Simulation summary

gas-phase dissociative ionization e⁻ + W(O)Et4 → W(O)Et3 + C2H5⁺ + 2 e⁻ by B2GP-PLYP-D3(BJ)//ωB97X-D3(BJ) (remark: not checked against measurements) => thermochemical threshold E_th(0 K) 10.01 eV
gas-phase dissociative ionization e⁻ + ScCl2(NEt2) → ScCl(NEt2) + Cl⁺ + 2 e⁻ by PBE0-D3(BJ)//ωB97X-D3(BJ) (remark: not checked against measurements) => thermochemical threshold E_th(0 K) 18.23 eV
gas-phase dissociative ionization e⁻ + NbF5(NHMe2) → NbF4(NHMe2) + F⁺ + 2 e⁻ by PBE0-D3(BJ)//ωB97X-D3(BJ) (remark: not checked against measurements) => thermochemical threshold E_th(0 K) 22.73 eV
gas-phase dissociative electron attachment e⁻ + TeCl(OtBu) → TeCl + OtBu⁻ by CCSD(T)//ωB97X-D3(BJ) (remark: not checked against measurements) => thermochemical threshold E_th(0 K) 0.53 eV
formation of the Te(NiPr2)⁺/H⁻ ion pair in electron collisions with free TeH(NiPr2) molecules by B2GP-PLYP-D3(BJ)//ωB97X-D3(BJ) (remark: not checked against measurements; a ground state's spin is unsure) => thermochemical threshold E_th(0 K) 8.85 eV
gas-phase dissociative ionization e⁻ + MnCp(CO)(NH3) → MnCp(NH3) + CO⁺ + 2 e⁻ by PBE0-D3(BJ)//ωB97X-D3(BJ) (remark: not checked against measurements; a ground state's spin is unsure) => thermochemical threshold E_th(0 K) 14.98 eV
gas-phase dissociative ionization e⁻ + Mg(EtCp)(OH) → Mg(OH)⁺ + EtCp + 2 e⁻ by CCSD(T)//ωB97X-D3(BJ) (remark: not checked against measurements) => thermochemical threshold E_th(0 K) 10.90 eV
gas-phase dissociative electron attachment e⁻ + Pt(CO)3(SMe2) → Pt(CO)2(SMe2)⁻ + CO by B2GP-PLYP-D3(BJ)//ωB97X-D3(BJ) (remark: not checked against measurements) => thermochemical threshold E_th(0 K) 0.29 eV
gas-phase dissociative ionization e⁻ + SeCl(OtBu) → SeCl⁺ + OtBu + 2 e⁻ by PBE0-D3(BJ)//ωB97X-D3(BJ) (remark: not checked against measurements) => thermochemical threshold E_th(0 K) 11.58 eV
the gas-phase ion-pair formation e⁻ + HfF3(NMe2) → HfF3⁻ + NMe2⁺ (rearranged) + e⁻ by ωB97M-V//ωB97X-D3(BJ) (remark: not checked against measurements) => thermochemical threshold E_th(0 K) 8.64 eV
reaction AsH2(NiPr2)(g) + e⁻ → AsH(NiPr2)⁺(g) + H(g) + 2e⁻ by PBE0-D3(BJ)//ωB97X-D3(BJ) (remark: not checked against measurements) => thermochemical threshold E_th(0 K) 9.13 eV
gas-phase ion-pair formation e⁻ + SbH2(OSiMe3) → SbH(OSiMe3)⁺ + H⁻ + e⁻ by CCSD(T)//ωB97X-D3(BJ) (remark: not checked against measurements) => thermochemical threshold E_th(0 K) 9.50 eV
the gas-phase dissociative ionization e⁻ + PtCl2(tmeda) → PtCl(tmeda) + Cl⁺ + 2 e⁻, tmeda: tetramethylethylenediamine by B2GP-PLYP-D3(BJ)//ωB97X-D3(BJ) (remark: not checked against measurements) => thermochemical threshold E_th(0 K) 16.95 eV
gas-phase dissociative ionization e⁻ + SnH3(hmds) → SnH2(hmds) + H⁺ + 2 e⁻, hmds: bis(trimethylsilyl)amido by ωB97M-V//ωB97X-D3(BJ) (remark: not checked against measurements) => thermochemical threshold E_th(0 K) 16.58 eV
gas-phase ion-pair formation e⁻ + Nb(tBu)F4 → Nb(tBu)F3⁺ + F⁻ + e⁻ by B2GP-PLYP-D3(BJ)//ωB97X-D3(BJ) (remark: not checked against measurements) => thermochemical threshold E_th(0 K) 8.92 eV
gas-phase dissociative ionization e⁻ + Y(allyl)3 → Y(allyl)2 + allyl⁺ + 2 e⁻ by PBE0-D3(BJ)//ωB97X-D3(BJ) (remark: not checked against measurements) => thermochemical threshold E_th(0 K) 11.20 eV
gas-phase DEA channel MoF5(NiPr2) + e⁻ → MoF5⁻ + NiPr2 by B2GP-PLYP-D3(BJ)//ωB97X-D3(BJ) (remark: not checked against measurements) => thermochemical threshold E_th(0 K) -0.86 eV
the gas-phase dissociative ionization e⁻ + SnCl2(NEtMe) → SnCl2 + NEtMe⁺ (rearranged) + 2 e⁻ by CCSD(T)//ωB97X-D3(BJ) (remark: not checked against measurements) => thermochemical threshold E_th(0 K) 6.29 eV
gas-phase ion-pair formation e⁻ + Sn(dmae)2 → Sn(dmae)⁺ + dmae⁻ + e⁻, dmae: 2-dimethylaminoethoxo by PBE0-D3(BJ)//ωB97X-D3(BJ) (remark: not checked against measurements) => thermochemical threshold E_th(0 K) 7.61 eV
the gas-phase dissociative electron attachment e⁻ + CoCp(C2Me2)(CO) → CoCp(CO)⁻ + MeC≡CMe, C2Me2: 2-butyne by r²SCAN-D4//ωB97X-D3(BJ) (remark: not checked against measurements; the double hybrid and the other functionals disagree) => thermochemical threshold E_th(0 K) 0.25 eV
gas-phase dissociative electron attachment e⁻ + Fe(CO)3(py) → Fe(CO)2(py)⁻ + CO, py: pyridine by ωB97M-V//ωB97X-D3(BJ) (remark: not checked against measurements; a ground state's spin is unsure; spin-contaminated) => thermochemical threshold E_th(0 K) 0.39 eV
gas-phase dissociative electron attachment e⁻ + Ru(CO)3(NCMe) → Ru(CO)2(NCMe)⁻ + CO, NCMe: acetonitrile by r²SCAN-D4//ωB97X-D3(BJ) (remark: not checked against measurements) => thermochemical threshold E_th(0 K) 0.24 eV
gas-phase dissociative electron attachment e⁻ + PH(NEt2)2 → P(NEt2)2 + H⁻ by ωB97M-V//ωB97X-D3(BJ) (remark: not checked against measurements) => thermochemical threshold E_th(0 K) 2.44 eV
gas-phase dissociative ionization e⁻ + Zr(OMe)4(NHMe2) → Zr(OMe)4 + HNMe2⁺ + 2 e⁻ by PBE0-D3(BJ)//ωB97X-D3(BJ) (remark: not checked against measurements) => thermochemical threshold E_th(0 K) 8.69 eV